| compound | symmetry | system | theory | remark | result |
|---|---|---|---|---|---|
| MgCdZnSe3 | Imm2 | (010) surface, 4.2 Å film | r2SCAN | - | electron affinity 3.5 eV |
| CaPtCuGa2 | P4/nmm | (100) surface, 4.3 Å film | r2SCAN | - | calculated bandgap 0.0 eV |
| Ag2TeI4 | I4/m, tetragonal | (100) slab, slab thickness = 12.0 Å | LDA | - | electron affinity 5.3 eV |
| Au4Ni | I4/m, tetragonal | (110) slab, slab thickness = 4.5 Å | r2SCAN | - | calculated bandgap 0.0 eV |
| D022 Al3Ti | I4/mmm, tetragonal | Cu replacing Al (site 1 of 2), substitution level 1/27 | OFR2 | - | density of states N(E) averaged over approximately E_F ± 0.4 eV 0.525 states/eV per atom |
| Cu2AgCo9 | C2/m, monoclinic | Pt replacing Cu, substitution level 1/8 | PBEsol | - | density of states N(E) averaged over approximately E_F ± 0.4 eV 1.180 states/eV per atom; spin polarization P close to the Fermi level -73.15 %; total spin moment per cell 61.19 Bohr magnetons; largest on-site spin moment 1.777 Bohr magnetons |
| ZnCaO2 | P3121, trigonal | (10-10) slab, slab thickness = 11.0 Å | r2SCAN | - | electron affinity 2.2 eV |
| YAuCuIn | - | (110) film, about 10 Å thick | HSE06 | - | calculated bandgap 0.0 eV |
| FeBi2TiO6 | R3, rhombohedral | neutral Bi vacancy (site 1 of 2), 30-site supercell, all Δμ = 0 relative to the elemental phases | r2SCAN+rVV10 | doubtful: it includes the strain energy of another functional's geometry | defect formation energy 0.2 eV |
| HgCd5Te6 | C2, monoclinic | - | MACE-MPA-0 (machine-learned potential) | - | bulk elastic modulus 34 GPa |
| Tl2GeF6 | Fm-3m, cubic | - | r2SCAN-L | - | calculated bandgap 5.0 eV |
| PdTiSi | Pnma, orthorhombic | Mo replacing Ti, 25% Mo substitution | LDA (VWN) | - | calculated gap between the highest occupied and lowest unoccupied levels 0.000 eV |
| WTi3 | Cmcm, orthorhombic | (001) slab, slab thickness = 6.6 Å | PBEsol | - | workfunction 4.6 eV |
| Au5AgPd3Mn2 | Cm, monoclinic | - | WC | - | magnetic moment 0.8 μB per atom |
| spinel In2CdO4 | Fd-3m, cubic | Mg replacing In, 25% Mg substitution | PBEsol | - | total spin moment per cell 1 Bohr magnetons; largest on-site spin moment 0.129 Bohr magnetons |
| Cd4S3Se | P-4m2 | Bi substituting for Cd (next to 2 S and 2 Se), 1 in 16 | PBEsol | - | energy of substitution 2.1 eV |